Simulation summary

| crystal | symmetry | theory | result | measured |
|---|---|---|---|---|
| rutile RuO2 | - | DFT-PBEsol | formation energy per atom -1.11 eV atom⁻¹ | formation enthalpy -1.054 eV/atom (tetragonal, 298 K) |
| hexagonal BiAgNa | P-6m2 | r²SCAN+rVV10 | V/N 24.5 Å³/atom | - |
| orthorhombic LiNaK2O2 | Ibam | DFT-HSE06 | calculated direct band gap 4.35 eV | - |
| orthorhombic SnNbTiMg | Ama2 | DFT-r2SCAN | V/N 19.0 Å³/atom | - |
| tetragonal LuSeF | P4/nmm | DFT-r2SCAN | magnetic moment per atom 0.00 μ_B/atom | - |
| monoclinic PtLaH5 | P2_1 | PET-OMat, harmonic, on a structure that the potential relaxed and DFT didn't | lowest zone-center optical phonon frequency (MLIP, imaginary shown as negative) 59 1/cm; MLIP highest zone-center phonon frequency without the non-analytical correction 2095 1/cm; lowest phonon frequency at cell-doubling wavevectors from a machine-learning potential (negative if imaginary) 9 1/cm; most negative phonon frequency (MLIP, 0 if no imaginary modes) 0 1/cm; maximum phonon frequency (machine-learning potential) 2103 1/cm; ⟨ω_ph⟩ (ML potential) 751 1/cm | - |
| TlTaCl6 | P312 | DFT-PBE | magnetic moment per atom 0.00 μ_B/atom | - |
| cubic Al3Na4I13 | P-43m | DFT-PBE | formation energy per atom -0.90 eV atom⁻¹ | - |
| rhombohedral AcK3Br6 | R-3 | r²SCAN0 | calculated bandgap 6.87 eV | - |
| monoclinic Pb2BrClF2 | P2_1/m | DFT-r2SCAN | V/N 21.4 Å³/atom | - |
| tetragonal Ruddlesden-Popper Hf2Sr3O7 | - | HSE06+D3 | formation energy per atom -3.43 eV atom⁻¹ | - |
| SrInAlAs2 | P-3m1 | r²SCAN+rVV10 | magnetic moment per atom 0.00 μ_B/atom | - |